amorphous HfO2 with 6.7 OH/nm², MoO2Cl2 adsorbed on a full inhibitor layer of acetylacetone (enol) (bound by Hacac + OH* → C5H7O2* + H2O; 3.3 per nm²), less one molecule per cell,, 1.19 nm² surface unit cell | r²SCAN+rVV10 (remark: one patch of a glass that a learned potential made) | closest Cl···Hf contact, Cl of the molecule to Hf of the surface 3.08 Å | closest O···Hf contact, O of the molecule to Hf of the surface 2.44 Å | shortest distance from the molecule's Mo to an inhibitor's O 2.06 Å | elevation of the precursor's Mo above the highest non-hydrogen atom of the undisturbed layer -2.4 Å | net charge of the adsorbed molecule by Bader charge analysis -0.22 e